Calculated properties

formula  space group  system  functional  remark  result
aqueous-phase Si–N bond breaking by H3PO4 in silicon nitride modeled by the Si(NH2)2F-NHSiH3 cluster  -  associative attack at 1 molar etchant, with 2 more water molecules included explicitly  r2SCAN-D4/SMD//B3LYP-D4  this method missed its lab check; probably overstates the barrier, as another protonated group would leave first; ωB97M-V's Si-N barriers are far below those from measured etch rates  Gibbs energy barrier at 25 °C (largest rise from the reactants or any minimum reached first) 22.2 kJ/mol; log10 of the Eyring rate per bond in s⁻¹ (25 °C, 1 mol/L of etchant) 8.9
the gas-phase dissociation iBu⁻ → iPr⁻ + CH2  -  parent molecule: isobutyl radical  ωB97M-V//ωB97X-D3(BJ)  not checked against measurements  dissociation energy at 0 K 4.45 eV
formation of H2O and Si(OH)(GeH3)(SiH3)(OSiH3) from H2O2 and Si(OH)(GeH3)(SiH3)2 in aqueous solution  -  1 mol dm⁻³ in pure water, undissociated forms, no explicit solvent  ωB97M-V/C-PCM//B3LYP-D4  checked against only a few measurements  Gibbs energy of reaction at 25 °C -520.9 kJ/mol
the gas-phase abstraction MoOCl4 + H → MoOCl3 + HCl  -  -  ωB97X-D3(BJ)  -  Hirshfeld charge on the Mo in the first product 0.76 e; H-Cl distance (new bond in the second product) 1.28 Å; H-Cl Mayer bond order (new bond in the second product) 0.99
gaseous Ir(thd)(CO)⁺  -  doublet, cation of: carbonyl(2,2,6,6-tetramethyl-3,5-heptanedionato)iridium  ωB97X-D3(BJ)  -  Hirshfeld charge on the Ir atom 0.57 e; Hirshfeld charge on the 2,2,6,6-tetramethyl-3,5-heptanedionato ligand 0.26 e; Hirshfeld charge on the carbonyl ligand 0.16 e; Hirshfeld spin population on the Ir atom 0.98; Hirshfeld spin population on the 2,2,6,6-tetramethyl-3,5-heptanedionato ligand 0.01; Hirshfeld spin population on the carbonyl ligand 0.00
reaction of Si(NH2)(OH)2-N(SiH3)2 (SiN cluster model) with liquid water to break the Si-N bond  -  model with 3 extra explicit waters, reacting associatively in pure water  ωB97M-V/C-PCM//B3LYP-D4  this method missed its lab check; the change with temperature is unreliable; ωB97M-V's Si-N barriers are far below those from measured etch rates  log10 of the Eyring rate per bond in s⁻¹ (80 °C, in pure water) 0.2; log10 of the Eyring rate per bond in s⁻¹ (160 °C, in pure water) 0.8
the aqueous cleavage of the Si-Ge bond of SiH(GeH3)(OH)-GeH3 (a cluster model of SiGe) by F⁻  -  3 further explicit waters, etchant at 1 mol/L, associative path  ωB97M-V/SMD//B3LYP-D4  this method missed its lab check  electronic energy of the reactant complex relative to the separated reactants -48.0 kJ/mol; electronic energy of the first transition state relative to the separated reactants (Si-F forms) -31.3 kJ/mol; electronic energy of the first intermediate relative to the separated reactants (adduct) -45.0 kJ/mol; electronic energy of the second transition state relative to the separated reactants (Si-Ge breaks) -36.9 kJ/mol; electronic energy of the second intermediate relative to the separated reactants (with the bond broken and a new group on the center) -41.9 kJ/mol; electronic energy of the third transition state relative to the separated reactants (H transfer) -15.5 kJ/mol
AlMe3 adsorbed on Si(111), with one Cl on each top Si atom  -  coverage 0.87 per nm², intact  RPBE-D3//r2SCAN+rVV10  not checked against measurements; counts from the monomer, though the vapour can be largely dimers; at best metastable, as a reacted form is lower in r2SCAN+rVV10  adsorption energy (negative if bound) -0.34 eV
vacuum-separated Hf0.5Zr0.5O2 (100) slab containing 8 cation planes and constructed from the non-centrosymmetric orthorhombic structure (space group Pca2_1)  -  pristine surfaces, after in-plane lattice relaxation, polar axis [001], Hf and Zr occupying alternate planes, areas and face polarity assigned from the unrelaxed cut  LDA on r2SCAN+rVV10 geometries  not checked against measurements  energy of the crystal that it was cut from relative to the bulk monoclinic (P21/c) phase 43.3 meV per cation
gaseous SeH(NH2)  -  name: amidohydridoselenium  r2SCAN-D4//ωB97X-D3(BJ)  not checked against measurements  vertical ionization energy 9.24 eV; adiabatic ionization energy 8.25 eV; adiabatic electron affinity (the anion is in loosely held pieces) 0.31 eV; anion vertical detachment energy (the anion is in loosely held pieces) 2.51 eV
3C-SiC (F-43m) with Te on 0.926% of the Si sites (4.5×10²⁰ cm⁻³)  -  periodic array of neutral dopants, at the undoped r2SCAN lattice, no spin-orbit coupling  LAK on r2SCAN geometries  not checked against measurements  Fermi level above the conduction band edge 0.420 eV
Au  Fm-3m  inclusion of four hexagonally stacked layers on (111), both faces together  r²SCAN  rough  expansion normal to the fault 0.08 Å
isolated Mo adatom at the B-type step (triangular microfacet) on Ir(111)  -  -  transition-state theory on RPBE with r2SCAN+rVV10's prefactor  the same calculation in r2SCAN+rVV10 missed its lab check on barriers  rate per path of hopping along the step's foot (25 °C) 0.45 s⁻¹; rate per path of hopping along the step's foot (100 °C) 150 s⁻¹; rate per path of hopping along the step's foot (250 °C) 110000 s⁻¹; rate per path of hopping along the step's foot (400 °C) 4.5e+06 s⁻¹
polar orthorhombic (Pca21) Hf0.5Zr0.5O2 with Y on 6.25% of the cation sites and compensating vacancies on 1.56% of the O sites  -  (001) film at -3% biaxial strain, one quasi-random Hf15Zr15Y2O63 cell, single domain, axis 1 the long one and 3 along the polarization as counted from fluorite  r2SCAN+rVV10  not checked against measurements; functionals disagree widely  piezoelectric constant e33 -0.63 C/m²
Pd2B  Pnnm  -  PBEsol + Boltzmann transport  the same calculation in r2SCAN missed its lab check  electron mean free path at 295 K, as ρλ over the phonon-limited resistivity (along a) 12.8 nm; electron mean free path at 295 K, as ρλ over the phonon-limited resistivity (along b) 10.3 nm; electron mean free path at 295 K, as ρλ over the phonon-limited resistivity (along c) 9.95 nm; current-weighted electron mean free path at 295 K (along a) 13.7 nm; current-weighted electron mean free path at 295 K (along b) 11.2 nm; current-weighted electron mean free path at 295 K (along c) 11.1 nm
adsorbate-free Mo (110) facet  -  surface Mo atom (bonded to 10 Mo, and to O and C of the adsorbate; 0.1 Å above the adsorbate-free surface's top heavy atom) beside the adsorbed product of the step OMe* → O* + CH3* (earlier: OMe is adsorbed alone), coverage 0.89 × 10¹⁴ cm⁻²  PBEsol ΔSCF on r2SCAN+rVV10 geometries  the product may have lower forms  core-level Mo 3d5/2 binding energy (from the Fermi level, calibrated to one measured line) 227.89 eV; core-level Mo 3d5/2 binding-energy shift (relative to the substrate's own line) 0.00 eV
LuAl  Pbcm  r2SCAN cell and atomic positions, with b > a > c  r2SCAN with spin–orbit coupling + Boltzmann transport with a constant mean free path  the same calculation in r2SCAN missed its lab check; the mean Hall coefficient's sign depends on the scattering that is assumed  ordinary weak-field Hall coefficient at 295 K (negative if electron-like) (field along a) -1.72 ×10⁻¹⁰ m³/C; ordinary weak-field Hall coefficient at 295 K (negative if electron-like) (field along b) -2.01 ×10⁻¹⁰ m³/C; ordinary weak-field Hall coefficient at 295 K (negative if electron-like) (field along c) 0.660 ×10⁻¹⁰ m³/C; ordinary weak-field Hall coefficient at 295 K (negative if electron-like) (averaged over directions) -1.02 ×10⁻¹⁰ m³/C
gaseous Ni(OH)2  -  name: dihydroxonickel  ωB97X-D3(BJ)  -  Ni-O distance (center to ligand) 1.734 Å; O-Ni-O angle 180 degrees
boron nitride  F-43m  W_{B}, chemical potentials referenced to the elemental phases  rev-vdW-DF2 with HSE06 band edges  not converged with the cell's size; not checked against measurements  formation energy with Fermi level in mid gap 11.98 eV; most stable charge with Fermi level in mid gap 1 e
the gas-phase ligand exchange MoO2I2 + SiH(CH3)3 → MoH(O)2I + SiI(CH3)3  -  -  CCSD(T)//ωB97X-D3(BJ)  not checked against measurements  reaction enthalpy at 298 K 39.6 kJ/mol
isolated Mn⁰–Ba⁰ atom pair  -  lowest-energy state found, with respect to the isolated atoms  scalar-relativistic PBE0  not checked against measurements  interaction energy (2.2 Å apart) 1.125 eV; interaction energy (2.4 Å apart) 0.604 eV; interaction energy (2.6 Å apart) 0.319 eV
monoclinic HfO2  P21/c  S on O's site next to interstitial H, charge +1, at a 3-fold site of O, C1 symmetry, local vibrational mode: the 2nd highest of 2, a bend or wag of H across its bond to O  HSE06 at r2SCAN's lattice  -  harmonic wavenumber 930 cm-1
amorphous InGaZnO_x (In/Ga/Zn molar ratio 2/1/2)  -  O atom (bonded to 3 In and 1 Zn at 1.93 to 2.41 Å), undefected host, quenched structure no. 2  r²SCAN  such values missed their lab check; a learned potential made the glass  quadrupole coupling C_Q of ¹⁷O 3.68 MHz; field-gradient asymmetry η 0.53
ditantalum nitride  P-31m  vacancy-mediated migration of Mn, occupying the Ta lattice site, associated with a missing Ta atom  optB86b-vdW on r2SCAN geometries  the same calculation in r2SCAN missed its lab check  activation energy of diffusion at a fixed vacancy concentration 2.73 eV
hafnon (hafnium silicate)  -  V_{Hf}, charge -3, spin 1/2, about Cs symmetry, nucleus: Si with 4 O at 1.60 to 1.69 Å, 1.69 Å from the atom with the most spin  HSE  this charge is never the stable one  net spin on the atom (in its Voronoi cell) -0.004 electrons; net s spin on the atom (in its PAW sphere) -0.004 electrons; net p spin on the atom (in its PAW sphere) -0.009 electrons; net d spin on the atom (in its PAW sphere) 0.003 electrons
dissociative ionization channel e⁻ + Ir(SiH3)(CO)2 → Ir(SiH3)(CO)⁺ + CO + 2e⁻ (gas phase, rearranged cation)  -  -  ωB97M-V//ωB97X-D3(BJ)  not checked against measurements; unsure, as CCSD(T) disagrees  thermochemical threshold energy at 0 K 9.30 eV
otherwise bare (001) surface of tetragonal β-Mo2N-type W2N with adsorbed HF  -  coverage 0.68 per nm², reacted: split into F (on W) and H (on W), 1 F-H bond opened  RPBE  the same calculation in r2SCAN+rVV10 missed its lab check; the surface is metastable, as it has a lower form; other products may be lower  reactive adsorption energy from the gas (negative if exothermic) -2.13 eV
copper  Fm-3m  one-dimensional strain normal to (110), laterally clamped  RPBE  past the first instability in r2SCAN  true tensile stress (at 45% tensile strain) 17.1 GPa; true tensile stress (at 48% tensile strain) 17.1 GPa; true tensile stress (at 51% tensile strain) 17.0 GPa; true tensile stress (at 54% tensile strain) 16.9 GPa; true tensile stress (at 57% tensile strain) 16.8 GPa
a-In-Zn-O (cation ratio In:Zn = 2:1)  -  O atom (bonded to 3 In and 1 Zn at 2.10 to 2.23 Å), undefected host, quenched structure no. 2  r2SCAN with semicore states  such values missed their lab check; a learned potential made the glass  quadrupole coupling C_Q of ¹⁷O 3.00 MHz
decomposition of adsorbed Al(CH2CHCH2)I2 to adsorbed AlI2 and adsorbed CH2CHCH2 on Al/Rh-terminated RhAl(110)  -  -  RPBE//rev-vdW-DF2  -  activation barrier from the adsorbed reactant 0.87 eV; energy of the transition state relative to the gas-phase reactant -0.92 eV
SiO2/strained-Si0.75Ge0.25(001) (in-plane lattice constant of Si)  -  Si atom (bonded to 3 O at 1.63 to 1.65 Å and 1 Si at 2.47 Å; 1.4 Å from the defect's centre; 5.9 Å into the amorphous SiO2 from the interface) at an O vacancy (charge 0; 5.6 Å into the amorphous SiO2 from the interface) in a stack  r2SCAN ΔSCF on HSE06 geometries  atoms' shifts narrowly missed their lab check; one small model of the interface; the alloy is an ordered stand-in; the frozen core made Si's shifts 12% too large in test molecules; includes this model's interface dipole  core-level Si 2p binding-energy shift (relative to the mean line inside the Si0.75Ge0.25 without the defect) 3.64 eV
Ta(110) (clean surface)  -  ordered monolayer of the carboxylic acid C5H10O2 (R-COOH → RCOO* + ½ H2, R = butyl), 2-molecule cell, 3.72 molecules/nm²  rev-vdW-DF2  this kind of calculation missed its lab check; such changes were mostly too negative; a carboxylate has bent over, and binds through its carbon too  change in work function on coating -1.67 eV